Compound  Symmetry  Functional  G_Hill [GPa]  Young's modulus E in the Hill approximation [GPa]  C11 [GPa]  C12 [GPa]  C13 [GPa]  C33 [GPa]
CsAu3Te2 (cesium gold telluride)  P-3m1, trigonal  PET-OMat-S (machine-learned potential)  2.03  5.43  9.30  5.47  4.39  5.60